Formula & Symmetry & Method & Remark & Result \\
\hline
CuBe2GaTe4 & I-42m & r²SCAN+rVV10 & - & theoretical bandgap energy 1.05 eV \\
Mn2RuP2 & P42/nmc & DFT-r2SCAN & - & magnetization M 1.19 Bohr magnetons per atom \\
BaAgO$_2$Br & Fmmm, orthorhombic & r²SCAN+rVV10 & - & magnetization M 0.00 Bohr magnetons per atom \\
BiMnSe$_2$Br & Pnma, orthorhombic & r²SCAN+rVV10 & - & density 6.53 g/cm^3; energy relative to the most stable decomposition products -12 meV per atom; atomization energy per atom 3.36 eV atom⁻¹ \\
Li$_4$YNiSi$_3$ & P4/nmm, tetragonal & DFT-PBE & - & density 3.07 g/cm^3; energy relative to the most stable decomposition products 44 meV per atom; atomization energy per atom 3.69 eV atom⁻¹; density of states at the Fermi energy 0.39 per eV per atom \\
sodium lanthanum oxide & R$\bar{3}$m, rhombohedral & DFT-PBE & - & magnetization M 0.00 Bohr magnetons per atom \\
InAl(BO3)2 & R-3 & AFQMC on the volume (with the RPA's size correction and r²SCAN's curve) & - & B$_0$ (AFQMC) 194 GPa; V$_{AFQMC}$ 9.08 A^3/atom \\
U$_2$Cr$_2$C$_3$ & C2/m, monoclinic & DFT-r2SCAN & the magnetic order is undecided & largest atomic magnetic moment 0.46 μ_B; magnetization 0.00 T; magnitude of the spin polarisation of the Fermi-level density of states 0.0 %; E(lowest non-FM order) − E(FM) -3 meV per magnetic atom \\